First-principles data

1. zinc-blende GaAs (space group F-43m), interstitial W, charge +3, spin 3/2, about Td symmetry: DD-PBE0 on HSE06 geometries net spin on all the As atoms 0.78 electrons, net spin on all the Ga atoms 0.29 electrons, net spin on all the W atoms 1.93 electrons
2. 4H-carborundum, As substituting for Si next to vanadium substituting for Si, 4H polytype, charge +1, spin 1/2, on the hexagonal site of Si and the quasi-cubic site of Si, about Cs symmetry: DFT-HSE06 net spin on all the As atoms 0.01 electrons, net spin on all the C atoms -0.07 electrons, net spin on all the Si atoms 0.05 electrons, net spin on all the V atoms 1.01 electrons
3. zinc blende gallium monophosphide, As substituting for Ga (As_Ga), charge -1, spin 1/2, about C3v symmetry: DD-PBE0 on HSE06 geometries (remark: a mean over unlike nuclei or directions) net spin on all the As atoms 0.29 electrons, net spin on all the Ga atoms 0.15 electrons, net spin on all the P atoms 0.56 electrons